Simulation summary

Within B3LYP-D4/C-PCM, the third transition state in the aqueous cleavage of the Si-O bond of Si(NH2)(OH)2-OSiH3 (a cluster model of silicon oxynitride) by HF with HCl (3 further explicit waters, etchant at 1 mol/L, its parts already together, associative path; at this point: Si-O breaks) is found to have a Si-O distance (bond to the leaving group) of 2.270 Å and a magnitude of the imaginary frequency of 156 cm-1.
A vacant gallium site complexed with hafnium on the gallium site (VGa–HfGa) in β-gallia [C2/m, #12] (charge -1, spin 1/2, on the Ga site with 4 O at a mean 1.84 Å and the Ga site with 4 O at a mean 1.84 Å, about Cs symmetry, nucleus: O with 2 Ga at 1.98 to 1.99 Å, with the most spin) was studied in hybrid DFT (HSE06) (remark: this charge is never the stable one), where its net p spin on the atom (in its PAW sphere) equals 0.734 electrons.
Within r2SCAN molecular dynamics, the recoil ejection of F from the surface of F-modified H-Si(110) (originally one H on each top Si, 2.4 F/nm² in place of H) (kick along the outward normal to the F atom, which has 1 F-Si bond to the surface and is outermost, 1.25 nm² cell at 0 K, one trajectory after a recoil of 7.028 eV) is found to have a force pulling the F back (at 6.6 fs) of 3.57 eV/Å, a force pulling the F back (at 14.26 fs) of 2.99 eV/Å, a force pulling the F back (at 23.14 fs) of 2.33 eV/Å, a force pulling the F back (at 33.64 fs) of 1.39 eV/Å, a force pulling the F back (at 47.14 fs) of 0.76 eV/Å and a force pulling the F back (at 62.14 fs) of 0.39 eV/Å.
An O atom (bonded to 2 In and 1 Ga; 3.08 Å from the defect) at an O vacancy (charge +2; the missing O was bonded to 2 In and 2 Ga; nearest metals Ga at 2.3 Å, In at 2.4 Å, Ga at 2.4 Å, In at 2.4 Å and Ga at 3.3 Å) in amorphous In-Ga oxide (In:Ga = 1:2) was studied in DFT (r2SCAN) (remark: not checked against measurements; a learned potential made the glass; without the cell's charged background, about 0.2 eV higher per unit of positive charge; with the core hole its sign may differ), where its initial-state O 1s binding-energy shift (relative to its element's mean in the defect-free film) equals -0.54 eV and its initial-state O 1s binding-energy shift (relative to the same atom without the defect) equals 0.07 eV.